Calculated properties

Calculations on the (110) surface of KTiPSe5 (C2/m) (13.5 Å film) with r²SCAN yield an electron affinity of 4.72 eV.
With HSE, we obtain for clinopyroxene NaScGe2O6 (001) (film thickness 5.3 Å) an electron affinity of 3.15 eV.
Calculations on the (11-20) surface of Ca2LuSbO6 (R-3) (8.6 Å film) with optPBE-vdW yield an electron affinity of 3.69 eV.
With r2SCAN+D3(BJ), we obtain for a (11-20)-oriented surface of BiInO3 (bismuth indate) (R3c, rhombohedral) (film thickness 8.8 Å) an electron affinity of 3.55 eV.
With sX-LDA, we obtain for RhSbS (001) (P213, cubic) (film thickness 6.0 Å) an electron affinity of 4.63 eV.
Calculations on a (010)-oriented surface of Sr2FeNbO6 (strontium iron niobate) (P21/c, monoclinic) (film thickness 11.1 Å) with GGA-PBEsol (remark: not the ground state) yield an electron affinity of 4.60 eV.
Calculations on t-lanthanum niobate (101) (film thickness 14.6 Å) with r²SCAN yield an electron affinity of 0.90 eV.
Calculations on In4NP2As (010) (Cm, monoclinic) (film thickness 6.0 Å) with r2SCAN+rVV10 yield an electron affinity of 4.38 eV.
Calculations on the (001) surface of FeBi2F8 (C2/m) (8.8 Å film) with r2SCAN+rVV10 yield an electron affinity of 1.88 eV.
With rev-vdW-DF2, we obtain for Sr2AuN (11-20) (R-3m, rhombohedral) (film thickness 7.6 Å) an electron affinity of 2.62 eV.
With HSE, we obtain for TiMn2O6 (10-10) (P-31m, trigonal) (film thickness 16.5 Å) (remark: not the ground state) an electron affinity of 5.17 eV.
In experiments on InP (F-43m), the electron affinity is 4.3 eV ((100) face, cleaned and annealed surface, UV photoemission). Calculations on a (100)-oriented surface of InP (indium(III) phosphide) (P42/mnm, tetragonal) (film thickness 17.9 Å) with HSE yield an electron affinity of 3.97 eV.
With HISS, we obtain for scheelite scandium vanadate (001) (film thickness 13.2 Å) an electron affinity of 4.80 eV.
Calculations on a thin (010)-oriented layer of BiSb3Te6 (roughly 8 angstroms thick, using the ordered phase's crystallographic axes) with TASK yield an electron affinity of 3.87 eV.
Calculations on the (11-20) surface of Li2Nb2Se3S (P3m1) (6.9 Å film) with HISS yield an electron affinity of 4.15 eV.
With r²SCAN, we obtain for a (10-11)-oriented surface of Nd2O2S (neodymium oxysulfide) (P-3m1, trigonal) (film thickness 6.0 Å) (remark: doubtful: the cell isn't fully relaxed) an electron affinity of 1.33 eV.
Calculations on P substituting for Te in a sheet of MoSeTe (1 in 12) with HSEsol (remark: doubtful) yield an electron affinity of 4.77 eV.
With N12, we obtain for the (11-20) surface of BiSF (P63mc) (6.0 Å film) an electron affinity of 3.18 eV.
Calculations on Cd2In2O5 (11-20) (R3m, rhombohedral) (film thickness 7.1 Å) with GGA-PBEsol yield an electron affinity of 5.19 eV.
Calculations on Cs2SnCl2At2 (100) (I4/mmm, tetragonal) (film thickness 11.1 Å) with TM yield an electron affinity of 2.79 eV.
Calculations on the (11-20) surface of CsLiZrF6 (P312) (8.2 Å film) with DFT-LDA yield an electron affinity of 2.72 eV.
With PBEsol+D3(BJ), we obtain for an atomically thin sheet of Sb2STe2 (remark: doubtful) an electron affinity of 4.53 eV.
With r²SCAN, we obtain for a (100)-oriented surface of Cu2SnS3 (dicopper tin trisulfide) (Cmc21, orthorhombic) (film thickness 11.4 Å) an electron affinity of 4.49 eV.
With DFT-LDA, we obtain for In3Ga2P5 (100) (C2, monoclinic) (film thickness 9.0 Å) an electron affinity of 3.66 eV.
Experimentally, MgO (rocksalt, Fm-3m) has an electron affinity of 0.85 eV (300 K). With r²SCAN, we obtain for a (11-20)-oriented surface of MgO (magnesia) (P63mc, hexagonal) (film thickness 6.5 Å) an electron affinity of 2.23 eV.
With r²SCAN, we obtain for a (100)-oriented surface of Sn3O4 (tritin tetroxide) (Pbam, orthorhombic) (film thickness 14.6 Å) an electron affinity of 4.23 eV.
Calculations on an atomically thin sheet of GeAs2Te4 (R-3m, rhombohedral) (1 layer thick) with r2SCAN+rVV10 yield an electron affinity of 4.27 eV.
Calculations on an atomically thin sheet of Ag2WSe4 (I-42m, tetragonal) (1 layer thick) with r2SCAN+rVV10 yield an electron affinity of 3.99 eV.
With HSE, we obtain for HgAsP (11-20) (R3m, rhombohedral) (film thickness 7.0 Å) an electron affinity of 4.61 eV.
Calculations on HgGa2Po4 (101) (I-42m, tetragonal) (film thickness 11.0 Å) with HISS+SOC yield an electron affinity of 3.92 eV.
Calculations on a (100)-oriented surface of CaTiF6 (calcium hexafluorotitanate) (C2/m, monoclinic) (film thickness 12.3 Å) with SCAN+rVV10 yield an electron affinity of 4.51 eV.
Calculations on Ag2GeS2Te (010) (Imm2, orthorhombic) (film thickness 5.9 Å) with r²SCAN yield an electron affinity of 4.50 eV.